Calculations on a surface O atom (bonded to 3 La, and to Al of the adsorbate; 0.7 Å below the adsorbate-free surface's top heavy atom) beside the adsorbed product of the step O-AlMe(OiPr)* + H2O → O-Al(OH)(OiPr)* + CH4 (earlier: AlMe2(OiPr) monomer binds at O-H and loses Me as CH4) on hydroxylated hexagonal La2O3(0001), with 10.0 OH per nm² (coverage 0.83 per nm²) with r2SCAN ΔSCF on r2SCAN+rVV10 geometries (remark: its lab check passed, but had no case like this; one of several forms of this termination; the surface is metastable, as it has a lower form; the substrate's O line converged slowly; the product may have lower forms) yield an initial-state part of the O 1s shift (relative to the substrate's own line) of 0.18 eV.
With r2SCAN ΔSCF on r2SCAN+rVV10 geometries, we obtain for an O atom (in CH3AlClO3; bonded to 2 O) of the adsorbed product of the step O-AlMeCl* + O3 → O-AlCl(CH2-OOOH)* (earlier: AlMe2Cl monomer binds at O-H and loses Me as CH4) on α-cristobalite SiO2(101) with 4.9 single silanols per nm² (coverage 0.61 per nm²) (remark: its lab check passed, but had no case like this; the product may have lower forms) an initial-state part of the O 1s shift (relative to the substrate's own line) of 3.44 eV.